Simulation summary

Crystal, Space group, Theory, Result
RhRu2O6, P42/mnm, DFT (r2SCAN), volume 10 Å³ per atom
FeSb3O6, P21/c, r2SCAN+U+rVV10, density 5.84 g/cm³; energy above competing phases 24 meV/atom
Na3CoO(CO3)2, "P-1, #2", hybrid DFT (HSE06), volume 12 Å³ per atom
Os2SnB, Pmmn, DFT (r2SCAN), density 14.83 g/cm³; energy above competing phases 225 meV/atom; cohesive energy 6.33 eV/atom; states at Fermi level 0.55 per eV per atom
NaRh2NbO6, R3, DFT (r2SCAN), density 6.24 g/cm³; energy above competing phases 44 meV/atom; cohesive energy 5.32 eV/atom
BP3N6, "C2, #5", DFT (r2SCAN), bulk modulus 163 GPa
LiPN2, "P41212, #92", DFT (r2SCAN), net moment 0.0 μB per atom
RbAg2F4, P21/m, DFT (r2SCAN), density 5.46 g/cm³; energy above competing phases 43 meV/atom; cohesive energy 3.17 eV/atom; states at Fermi level 0.11 per eV per atom